| Compound | Symmetry | Case | experimental value | Theory | Remark | E_f [eV/atom] |
|---|---|---|---|---|---|---|
| BaBi2O4 | R-3m | - | - | PBEsol+D3(BJ) | doubtful: it includes the strain energy of another functional's geometry | -1.74 |
| TaSn3S4Se4 | Pm | sheet, layer number N = 1 | - | r2SCAN+D3(BJ) | - | -0.56 |
| GaAlS3 | Pnma | - | - | rev-vdW-DF2 | doubtful: it includes the strain energy of another functional's geometry | -1.01 |
| Ga4Al4AsPSb6 | Cm | - | - | PBEsol | - | -0.12 |
| orthorhombic iron disilicide | - | - | formation enthalpy = -81.9 kJ/mol, or -0.283 eV/atom | MACE-MPA-0+D3(BJ) (machine-learned potential) | - | -0.55 |
| NaCl-type strontium sulfide | - | - | formation enthalpy = -452.3 kJ/mol (298 K) | HSE06 | - | -2.34 |
| Hg2Zn3S4Se | I-4m2 | - | - | HSE06 | - | -0.65 |
| Ca3PBr3 | Pm-3m | - | - | TM | - | -1.94 |
| Ta5Sb4 | I4/m | - | - | MS1 | doubtful: it includes the strain energy of another functional's geometry | -0.19 |
| WMo3P6Sb2 | Cm | - | - | r2SCAN+rVV10 | doubtful: it includes the strain energy of another functional's geometry | -0.32 |
| Pb4CdS5 | I4 | - | - | r2SCAN+rVV10+SOC | doubtful: it includes the strain energy of another functional's geometry | -0.63 |
| Sr4Al2InPbBi8 | Pmm2 | - | - | rSCAN | doubtful: it includes the strain energy of another functional's geometry | -0.39 |
| K4Ag2Au2Se3S | Imm2 | - | - | HSE06 | - | -0.75 |
| ZrPd2Zn2 | P4/mbm | - | - | PBEsol | - | -0.51 |
| VSn2TaTe7Se | Pm | - | - | r2SCAN+D3(BJ) | - | -0.28 |
| ScInSe3 | Cmc2_1 | - | - | PET-MAD-S 1.6+D3(BJ) (machine-learned potential) | - | -1.28 |
| CoNi3B4 | Cm | - | - | SevenNet-l3i5 (machine-learned potential) | - | -0.29 |
| Y5S6 | C2/m | - | - | MACE-MPA-0 (machine-learned potential) | - | -2.08 |
| SrCaF2 | R-3m | - | - | r²SCAN | - | -3.11 |
| TaNb2Mo3 | P4/mmm | - | - | PBEsol | - | -0.15 |
| PdNiAuIn2 | P3m1 | - | - | r²SCAN | - | -0.25 |
| Nb6Co2BiSb | Pm | - | - | PET-OMat-S (machine-learned potential) | - | -0.02 |
| Ru8GeSi7 | P4/mmm | - | - | SevenNet-l3i5 (machine-learned potential) | - | -0.58 |
| TaCoRu | Imma | - | - | OFR2 | doubtful: it includes the strain energy of another functional's geometry | -0.13 |